First-principles data

- tetragonal iron platinum (001) on a cubic LaPb<sub>3</sub>(110) substrate: r²SCAN+rVV10 work of separation 2.29 J/m², shortest distance across 2.69 Å, contact potential 0.52 eV
- Fm-3m HfN(100) on Pnma CaSnO3(001): r²SCAN+rVV10 with HSE06 band edges (remark: this method failed a lab check: a barrier's change between two metals on one substrate) electron barrier 0.04 eV, hole barrier 4.16 eV
- YZn on 4H-SiC(0001): r2SCAN meta-GGA interface energy 1.43 J/m²
- cubic indium arsenide (110)/orthorhombic calcium metaborate (001) heterostructure: r²SCAN+rVV10 with HSE06 band edges valence offset (film less substrate) 3.10 eV, conduction offset (film less substrate) -3.83 eV
- Fm-3m TaC(100) on P21/c As2S3(010): r²SCAN+rVV10 with HSE06 band edges (remark: this method failed a lab check: a barrier's change between two metals on one substrate) electron barrier 0.77 eV, hole barrier 1.93 eV
- ZnS<sub>1−x</sub>Te<sub>x</sub> (x = 0.4375)/ZnS<sub>1−x</sub>Se<sub>x</sub> (x = 0.8125) heterojunction on GaAs(001): HSE06 with spin–orbit coupling electron barrier from the first layer into the second -0.308 eV, hole barrier from the first layer into the second 0.507 eV, calculated first layer's gap 2.200 eV, calculated second layer's gap 2.399 eV
- gallium nitride–Sn<sub>x</sub>Si<sub>1−x</sub>O<sub>2</sub> (x = 0.7) interface: r²SCAN with hybrid band edges (remark: a learned potential made the glass; this method failed a lab check: barrier for electrons) electron barrier -0.369 eV
- C49 zirconium disilicide (001) on an orthorhombic titanium monosilicide (110) substrate: r²SCAN+rVV10 work of separation 2.26 J/m², shortest distance across 2.34 Å, contact potential 0.32 eV
- B substituting for Si at the Ti(0001)/4H-SiC(0001) interface, areal density 0.76 × 10¹⁴ cm⁻²: r2SCAN meta-GGA (remark: the reference site may not be converged; an idealized interface; this method failed its lab check on Si and Ge) segregation energy (from the interior of 4H-SiC) -1.15 eV
- interfacial phosphorus impurity on germanium lattice sites, NiGe(212) on Ge(001), areal density 0.78 × 10¹⁴ cm⁻²: r2SCAN meta-GGA (remark: the contact is strongly strained; the reference site may not be converged; an idealized interface; this method failed its lab check) segregation energy (from the interior of Ge) -1.12 eV, segregation energy (from the interior of NiGe) -0.19 eV
- fcc thorium(111) on a β-Ba<sub>2</sub>TiO<sub>4</sub>(010) substrate: r²SCAN+rVV10 shortest distance across 2.34 Å, interface dipole 2.69 eV
- scandium(0001) coating on Mg-terminated cubic perovskite-structured potassium magnesium fluoride (001): r²SCAN+rVV10 with HSE06 band edges electron barrier 2.71 eV